crystal, symmetry, functional, elastic shear modulus [GPa], elastic modulus [GPa]
rhombohedral PbCdPo2, "R-3m, rhombohedral", r2SCAN+rVV10, 19, 51
rhombohedral PbCsAs, "R3m, rhombohedral", r2SCAN+rVV10, 14, 35
MgCuAgBe3, R3m, r2SCAN, 96, 225
NbPdP8, P-31c, r2SCAN, 92, 221